Simulation summary

In-Ga-Zn oxide (amorphous, 5:1:3 metal atomic ratio), In atom (bonded to 5 O; 2.98 Å from the defect) at an O vacancy holding one H (charge +1; as H on metal; the missing O was bonded to 1 Ga and 2 Zn; nearest metals Ga at 1.9 Å, Zn at 2.0 Å, Zn at 2.3 Å, In at 3.0 Å and Ga at 3.4 Å) by r2SCAN (remark: such values missed their lab check, which had only other elements; a learned potential made the glass) → ¹¹⁵In nuclear quadrupole coupling constant (C_Q) 271 MHz, electric-field-gradient (EFG) asymmetry η 0.48
cleavage of the BH–H2O bond in gas-phase BH(OH2) by ωB97M-V//ωB97X-D3(BJ) (remark: not checked against measurements; a structure keeps a stray imaginary mode; the neutral has a lower form) → energy required to break the bond at T = 0 K 0.34 eV
wurtzite gallium nitride, Ga-site Li next to Ga-site Ge (Li_Ga–Ge_Ga), charge -1, Cs symmetry, local vibrational mode: the 4th highest of 8, mainly a stretch of N-Li, in a phonon gap by r2SCAN (remark: its lab check passed, but had no case like this) → Δω_harm (⁷Li → ⁶Li at the defect) 11.2 1/cm, Δω_harm (¹⁴N → ¹⁵N at an N site 2.02 Å from the defect Li) -5.6 1/cm
SF6 adsorbate on a hydroxylated monoclinic HfO2(-111) surface with terminal and bridging OH coverages of 2.3 and 2.3 per nm², respectively, non-dissociative adsorption, θ = 0.76 nm⁻² by rev-vdW-DF2//r²SCAN+rVV10 (remark: not checked against measurements) → energy of adsorption, negative when adsorption is favorable -0.29 eV